Computed values

With HSE06, we obtain for the Mo-Pt-Pd-Cu compound MoPtPdCu (F-43m) a lowest optical phonon frequency at Γ (imaginary shown as negative) of 110.2 cm⁻¹.
Calculations on NdBiSbO4Br (I4/mmm) with MACE-MPA-0 (machine-learned potential) yield a lowest optical phonon frequency at Γ (imaginary shown as negative) of 53.37 cm⁻¹.
With r2SCAN, we obtain for vanadium cobalt germanide (VCoGe) (P6_3mc) a lowest optical phonon frequency at Γ (imaginary shown as negative) of 128.6 cm⁻¹.
Calculations on LiLaS2 (R-3m) with HSE06 yield a lowest optical phonon frequency at Γ (imaginary shown as negative) of 85.99 cm⁻¹.
Calculations on Cs2LiNF6 (Fm-3m) (at 9 GPa) with r2SCAN yield a lowest optical phonon frequency at Γ (imaginary shown as negative) of -340.5 cm⁻¹.
Calculations on the La-Au-Al compound LaAu3Al2 (P6/mmm) with HSE06 yield a lowest optical phonon frequency at Γ (imaginary shown as negative) of 11.67 cm⁻¹.
With r2SCAN, we obtain for niccolite (nickel monoarsenide) (-1.5% biaxial strain in the (10-10) plane) a lowest optical phonon frequency at Γ (imaginary shown as negative) of 112.8 cm⁻¹.
Calculations on sodium bismuth tantalum oxide (NaBiTa2O6) (Fm-3m) with MACE-MPA-0 (machine-learned potential) yield a lowest optical phonon frequency at Γ (imaginary shown as negative) of -93.00 cm⁻¹.
With PBEsol, we obtain for MgCo2Pb (P4/mmm) a lowest optical phonon frequency at Γ (imaginary shown as negative) of 116.5 cm⁻¹.
With MACE-MPA-0 (machine-learned potential), we obtain for the Mn-Co-Ir compound Mn4CoIr3 (I4/mmm) a lowest optical phonon frequency at Γ (imaginary shown as negative) of 109.2 cm⁻¹.
With MACE-MPA-0 (machine-learned potential), we obtain for the Sc-Ti-Ni compound Sc4TiNi5 (P4/mmm) a lowest optical phonon frequency at Γ (imaginary shown as negative) of 54.27 cm⁻¹.
Calculations on tetragonal platinous sulfide with PET-OMAD-S (machine-learned potential) yield a lowest optical phonon frequency at Γ (imaginary shown as negative) of 105.4 cm⁻¹.